{"compound": "reaction ScCl3(g) + 7 SiHCl3(g) → ScSi(s) + 6 SiCl4(g) + 7/2 H2(g)", "method": "RPBE//rev-vdW-DF2", "remark": "this method missed its lab check, putting depositions too far uphill", "ΔE_elec of reaction [eV]": 1.26, "Δ_rG at 200 °C, p_i = 1 bar for every gas [eV]": 1.18, "Δ_rG at 300 °C, p_i = 1 bar for every gas [eV]": 1.19, "Δ_rG at 400 °C, p_i = 1 bar for every gas [eV]": 1.19}
{"compound": "amorphous oxide of In and Ga in the atomic ratio 2:1", "system": "O atom (neighbours Ga at 1.91 Å (which has 4 O), In at 2.11 Å (5 O), In at 2.17 Å (6 O), Ga at 2.19 Å (5 O)), defect-free quenched configuration #1, spectral broadening 1 eV, measured ZnO peak used as the energy calibration standard", "method": "r²SCAN with a full core hole", "remark": "not checked against measurements; a learned potential made the glass", "O K-edge absorption cross section at the 1st of 3 peaks [Mb]": 0.92, "σ_peak (O K-edge, 2nd of 3 peaks) [Mb]": 0.81, "maximum cross-section of the 3rd of 3 peaks in the O K-edge absorption spectrum [Mb]": 0.43}